Simulation summary

- gaseous SiF4(NH3), name: amminetetrafluorosilicon: ωB97M-V without VV10//ωB97X-D3(BJ) dipole moment 5.96 D
- amorphous Ta2O5 with 4.7×10¹⁴ OH/cm², reaction C5H7O2* + H* → Hacac at a full inhibitor layer of acetylacetone (enol) (bound by Hacac + OH* → C5H7O2* + H2O; 3.1 per nm²), 1.27 nm² supercell: transition-state theory on HSE06-D3(BJ)//r2SCAN+rVV10 (remark: r2SCAN+rVV10 missed its lab check on layers' densities and losses; a higher saddle may lie on the way; one patch of a glass that a learned potential made; other bonds change too; the slab has a lower form) Arrhenius activation energy of the forward reaction (250 °C) 1.07 eV, log10 of the rate constant of the forward reaction in s⁻¹ (250 °C) 3.0
- Al2SiO5 on GaN(0001), model's only Ga atom bonded to three N and one H in the GaN in a stack: PBEsol on HSE06 geometries (remark: atoms' shifts narrowly missed their lab check; one small model of the interface) initial-state Ga 2p binding-energy shift (relative to the mean line inside the GaN) -0.22 eV
- gas-phase ion-pair formation e⁻ + MoO2Cl(NEt2) → MoO2(NEt2)⁺ + Cl⁻ + e⁻: ωB97M-V//ωB97X-D3(BJ) (remark: not checked against measurements) thermochemical threshold energy at 0 K 8.62 eV
- La7Ir3 in P6_3mc, hexagonal, crystal structure from r2SCAN: PBEsol + Boltzmann transport with a constant mean free path (remark: the same calculation in r2SCAN missed its lab check) ordinary weak-field Hall coefficient at 295 K (negative if electron-like) (field along a) 4.79 ×10⁻¹⁰ m³/C, ordinary weak-field Hall coefficient at 295 K (negative if electron-like) (field along c) 2.38 ×10⁻¹⁰ m³/C, ordinary weak-field Hall coefficient at 295 K (negative if electron-like) (averaged over directions) 3.99 ×10⁻¹⁰ m³/C
- gas-phase dissociation MoH2Cl4⁻ (rearranged) → MoH2Cl3⁻ + Cl: ωB97M-V//ωB97X-D3(BJ) (remark: not checked against measurements; unsure, as CCSD(T) disagrees) dissociation energy at 0 K 3.38 eV
- amorphous GaZnO_x (Ga/Zn = 1/5), H atom (neighbours Ga at 1.60 Å (which has 4 O), Zn at 1.77 Å (4 O); nearest O at 2.61 and 2.72 Å) at an O vacancy holding one H (charge -1; as H on metal; the missing O was bonded to 2 Ga and 1 Zn; nearest metals Ga at 1.7 Å, Zn at 1.8 Å, Ga at 2.5 Å, Zn at 3.1 Å and Zn at 3.3 Å): LAK on r2SCAN geometries (remark: such values missed their lab check, which had only other elements; a learned potential made the glass; metals trap two of the electrons, and in HSE06 such forms are almost never as stable as charge +1) quadrupole coupling C_Q of ²H 0.099 MHz, field-gradient asymmetry η 0.04
- reaction TiCpCl3(g) + 7/2 SiH3N(CH3)2(g) → TiSi2(s) + 7/2 CH3NCH2(g) + 3/2 SiCl2(g) + 5/2 C2H4(g) + 9/2 H2(g): ωB97M(2) with measured sublimation enthalpies and rev-vdW-DF2's formation energy of the solid (remark: the same calculation in ωB97M-V missed its lab check) reaction enthalpy at 298 K 7.30 eV
- amorphous In-Ga-Zn oxide (In:Ga:Zn = 3:1:2), O atom (bonded to 4 In; 2.96 Å from the defect) at an O vacancy holding one H (charge -1; as H on metal; the missing O was bonded to 3 In and 1 Zn; nearest metals In at 1.7 Å, In at 2.1 Å, In at 2.5 Å, In at 2.7 Å and Zn at 3.7 Å): HSE06 on r2SCAN geometries (remark: such values missed their lab check; a learned potential made the glass; it may ionize in a larger cell; metals trap two of the electrons, and in HSE06 such forms are almost never as stable as charge +1) quadrupole coupling C_Q of ¹⁷O 2.81 MHz
- AlMe3 adsorbed on bare rutile GeO2(110), intact molecule, surface coverage 0.93 nm^-2: r2SCAN+rVV10 (remark: not checked against measurements; the gap nearly closes, so it's sensitive to the cell and method; depends on the slab's thickness; counts from the monomer, though the vapour can be largely dimers; at best metastable, as a reacted form is lower in r2SCAN+rVV10) adsorption energy (negative if bound) -1.30 eV
- amorphous In-Zn oxide (In:Zn = 1:3), O atom (of those within 4 Å) whose 1s level changes most at an O vacancy (charge 0): LAK on r2SCAN geometries (remark: such values missed their lab check; a learned potential made the glass; most sites may ionize in a larger cell; some sites aren't minima in HSE06; some sites include a lasting rearrangement of the glass) size of the quadrupole coupling C_Q of ¹⁷O (mean over 16 sites) 2.36 MHz, size of the quadrupole coupling C_Q of ¹⁷O (lowest of 16 sites) 0.77 MHz, size of the quadrupole coupling C_Q of ¹⁷O (highest of 16 sites) 3.91 MHz, scatter (1σ) of the size of the quadrupole coupling C_Q of ¹⁷O (over 16 sites) 0.74 MHz, size of the quadrupole coupling C_Q of ¹⁷O (mean over the 3 sites where it's bonded to 3 In and 1 Zn) 2.28 MHz, size of the quadrupole coupling C_Q of ¹⁷O (mean over the 8 sites where it's bonded to 1 In and 3 Zn) 2.25 MHz
- reaction Al(dmap)I2* → AlI2* + dmap* on Al/Ni-terminated NiAl(110), dmap: 1-dimethylamino-2-propoxide: r2SCAN+rVV10//rev-vdW-DF2 (remark: the same calculation in rev-vdW-DF2 missed its lab check; a bond is so stretched that an adsorbate may be little more than its pieces; the barrier may be far too high, as the path may not begin at the reactant's lowest pose; DFT didn't follow the whole path) activation barrier from the adsorbed reactant 1.19 eV
- electron-induced loss of a singly charged hydrogen cation from gas-phase ReO3H leaving neutral ReO3 and 2 free electrons: ωB97M-V//ωB97X-D3(BJ) (remark: not checked against measurements) thermochemical threshold energy at 0 K 16.89 eV
- non-crystalline RuO2 skin on Ru(0001) carrying 3.8 OH groups per nm² (native oxide of ruthenium, modelled), HfCl4 adsorbed on a full inhibitor layer of aniline (bound by aniline + OH* → C6H6N* + H2O; 3.8 per nm²), less one molecule per cell,, in-plane cell area 1.57 nm², pressure of the gas 10 Pa: transition-state theory on rev-vdW-DF2//r2SCAN+rVV10 (remark: not checked against measurements; its electronic state is in doubt; one patch of a glass that a learned potential made; with estimated vibrations) log10 of the equilibrium fractional coverage by the intact molecule, ignoring reactions (250 °C) -4.0
- MeOH adsorbed on hydroxylated bixbyite In2O3(111), with 3.4 bridging OH per nm², coverage 0.56 per nm², intact: HSE06-D3//r2SCAN+rVV10 (remark: not checked against measurements) adsorption energy (negative if bound) -1.15 eV
- one F atom replacing one O atom in amorphous In-Zn oxide (In:Zn atomic ratio 2:1), in place of an O atom that was bonded to Zn at 1.96 and 2.04 Å and In at 2.13 and 2.20 Å, Fermi level at the bottom of the conduction band, with 1/2 F2 and 1/2 O2 as references: r²SCAN (remark: a learned potential made the glass; not checked against measurements; one site in one model) formation energy (charge +1) -1.40 eV
- the aqueous reaction HF + Ge(OH)3(SGeH3) → GeF(OH)3 + SH(GeH3), undissociated molecules at 1 mol/L in pure water, no explicit solvent: ωB97M-V/C-PCM//B3LYP-D4 (remark: checked against only a few measurements) Gibbs energy of reaction at 25 °C -20.7 kJ/mol
- alpha-moly disilicide, Si-site As (AsSi): RPBE (remark: not checked against measurements) lowest principal value of the elastic dipole (positive if it expands the crystal) 1.3 eV, middle principal value of the elastic dipole (positive if it expands the crystal) 4.8 eV, highest principal value of the elastic dipole (positive if it expands the crystal) 4.8 eV
- Mo(110)/w-Al0.67Sc0.33N(0001)/Mo(110) capacitor in short circuit, 8 cation planes thick, ordered alloy with zigzag chains of the rarer cation, bcc Mo strained to fit the film, abrupt single-domain model, with 2/3 N added for each outermost cation at its top interface, at the top electrode: RPBE on r2SCAN+rVV10 geometries (remark: the same calculation in r2SCAN+rVV10 missed its lab check; an electrode reconstructed; includes any change in the interface's bonding) change in the electron barrier on polarization switching (pointing away from the electrode minus toward it) 0.13 eV
- β-Ga2O3 in C2/m, Mn on Ga's site, charge 0, spin 2, on the Ga site with 6 O at a mean 2.00 Å, about C1 symmetry, nucleus: O with 3 Ga at 1.84 to 2.03 Å and 1 Mn at 2.21 Å, 2.21 Å from the atom with the most spin: HSE (remark: the sign means little, as η is near 1) quadrupole coupling eQVzz/h of ¹⁷O 3.05 MHz, field-gradient asymmetry η 0.99
- Al (aluminium) in Fm-3m, cubic, complex of two copper atoms replacing two aluminum atoms, cell with 108 lattice sites, actual separation 4.01 Å, nominal site separation 3.99 Å, 4 mutual host neighbours: r²SCAN change in the relaxation volume on pairing 0.6 Å³, largest displacement of a host atom 0.05 Å, Bader charge of Cu -0.84 e, shortest Cu-Al distance 2.77 Å, displacement of Cu off the lattice site 0.01 Å
- reaction H2O2 + InCl2(SbH2)(H2O) → H2O + InCl2(OSbH2)(H2O) in aqueous solution, 1 molar in pure water, molecules treated as undissociated, explicit solvent omitted: r2SCAN-D4/SMD//B3LYP-D4 (remark: checked against only a few measurements) Gibbs energy of reaction at 25 °C -270.6 kJ/mol
- As-doped 2H-WSe2 (P63/mmc) with 2.08% of Se sites substituted (6.7×10²⁰ cm⁻³), non-SOC calculation, bulk layered phase, ordered array of charge-neutral dopants, undoped lattice constants from r2SCAN+rVV10: r2SCAN on r2SCAN+rVV10 geometries (remark: not checked against measurements) band velocity relative to the undoped band's (corrected for the array's band folding, at the Fermi surface) 0.96, spectral weight kept by the unfolded band (at the Fermi surface) 83 %, share of the band on As (at the Fermi surface) 3.8 %, share of the band on the replaced atom before doping (at the Fermi surface) 0.5 %
- polar orthorhombic (Pca21) ZrO2 with Y on 6.25% of the cation sites, compensating vacancies on 1.56% of the O sites and uncompensated vacancies on 1.56% of the O sites, stress-free, one quasi-random Zr30Y2O62 cell, single domain, axis 1 the long one and 3 along the polarization as counted from fluorite: r2SCAN+rVV10 (remark: not checked against measurements) piezoelectric constant d33 -3.3 pm/V, piezoelectric constant d31 -0.1 pm/V, piezoelectric constant d32 -3.2 pm/V, piezoelectric constant d15 -1.3 pm/V, piezoelectric constant d24 9.5 pm/V, piezoelectric constant d33,f of a clamped film (along c) -4.47 pm/V